First-principles data

| compound | space group | system | theory | remark | result |
|---|---|---|---|---|---|
| the gas-phase ion-pair formation e⁻ + GeH2F2 → GeH2F⁺ + F⁻ + e⁻ | - | - | r²SCAN-D4//ωB97X-D3(BJ) | not checked against measurements | thermochemical threshold energy at 0 K 10.54 eV |
| gas-phase dissociative ionization e⁻ + HfF4(NHMe2) → HfF4 + HNMe2⁺ + 2 e⁻ | - | - | PBE0-D3(BJ)//ωB97X-D3(BJ) | not checked against measurements | thermochemical threshold energy at 0 K 9.18 eV |
| Al(C₂H₅)F₂* on Al/Rh-terminated RhAl(110) | - | - | r²SCAN+rVV10//rev-vdW-DF2 | the same calculation in rev-vdW-DF2 missed its lab check on binding energies | harmonic free energy of adsorption at 10 Pa (200 °C) -0.81 eV; harmonic free energy of adsorption at 10 Pa (300 °C) -0.52 eV; harmonic free energy of adsorption at 10 Pa (400 °C) -0.25 eV |
| reaction 3 MoCl4(g) + 7/2 SiH2I2(g) → Mo3Si(s) + 5/2 SiCl2(g) + 7 HCl(g) + 7 I(g) | - | - | rev-vdW-DF2 | this method missed its lab check, putting depositions too far uphill | electronic reaction energy 12.02 eV; reaction free energy with each gas at 1 bar (200 °C) 6.69 eV; reaction free energy with each gas at 1 bar (300 °C) 5.61 eV; reaction free energy with each gas at 1 bar (400 °C) 4.53 eV |
| amorphous SiO2 with 4.1 Si-CH3 per nm² | - | etch step (*O)3Si(CH3) + HF(g) + H2O(g) → (*O)3SiF + CH4(g) + H2O(g) (HF replacing CH3, with H2O as the proton's relay), one Si at the site coordinated before the step to O at 1.62, 1.64 and 1.67 Å and C at 1.85 Å, 1.45 nm² simulation cell | r²SCAN+rVV10 | one patch of a glass that a learned potential made; one site of one small amorphous model | Bader charge of the reacting Si atom at the transition state 3.26 e; Bader charge of the reacting C atom at the transition state -0.71 e; Bader charge of the reacting F atom at the transition state -0.87 e; Bader charge of the reacting O atom at the transition state -1.14 e |
| W | #229 | sheared along [100] on (001), cell otherwise free to relax | PBEsol | - | true shear stress (at 1.4% shear strain) 2.07 GPa; true shear stress (at 3.5% shear strain) 5.26 GPa; true shear stress (at 7% shear strain) 10.5 GPa; true shear stress (at 10.5% shear strain) 15.8 GPa; true shear stress (at 14% shear strain) 20.8 GPa; true shear stress (at 17.5% shear strain) 25.0 GPa |
| ferroelectric orthorhombic HfO₂ | - | aluminum at an interstitial site | DD-RSH-CAM | a lower state may be missing; this method missed its lab check | transition level above valence band (+3/+1) 5.41 eV; transition level below conduction band (+3/+1) 1.69 eV; transition level above valence band (+1/-1) 5.77 eV; transition level below conduction band (+1/-1) 1.34 eV |
| amorphous In-Ga-Zn oxide (In:Ga:Zn = 1:1:2) | - | Zn atom (bonded to 4 O; 3.52 Å from the defect) at an O vacancy holding one H (charge +1; as H on metal; the missing O was bonded to 2 Ga and 1 Zn; nearest metals Ga at 1.8 Å, Ga at 2.1 Å, Ga at 3.2 Å, Zn at 3.4 Å and Zn at 3.4 Å) | r2SCAN | such values missed their lab check; a learned potential made the glass; includes a lasting rearrangement of the glass | quadrupole coupling C_Q of ⁶⁷Zn -18.2 MHz; field-gradient asymmetry η 0.04 |